## theta-Al2O3, N-N pair (N_O–N_O), charge +1, spin 1/2, on the O site with 3 Al at a mean 1.79 Å and the O site with 3 Al at a mean 1.79 Å, about C2h symmetry, nucleus: Al with 3 O at 1.73 to 1.76 Å and 1 N at 1.99 Å, 1.99 Å from the atom with the most spin, mean of 4 alike
DD-PBE0 on HSE06 geometries results
remark: this charge is never the stable one
²⁷Al nuclear quadrupole coupling constant (NQCC): 13.3 MHz
atomic spin population (Voronoi partitioning): 0.031 electrons